Simulation summary

We ran DFT (r2SCAN) on Ca2Rh3Si5 (C2/c) and found that its average Bader charge of Ca is 1.38 e, its average Bader charge of Rh is -1.19 e and its average Bader charge of Si is 0.16 e.